When δ3-MoN is calculated with SCAN, the computed band gap is 0.00 eV. Experimentally, it has a band gap of 0 eV (hexagonal, ordered, a metal, no gap).
We ran HSE06 on ilmenite-type NaBiO3 (using the r²SCAN-relaxed structure) and found that its computed band gap is 2.63 eV. In experiments on NaBiO3 (R-3), the band gap is 2.53 eV.